Computed values

Compound, Theory, Remark, Penetration barrier through the sheet from the landing site [eV]
single Mg atom on free-standing ML 1H-WSe2 with one empty Se column, rev-vdW-DF2 on r2SCAN+rVV10 geometries, not checked against measurements, 2.67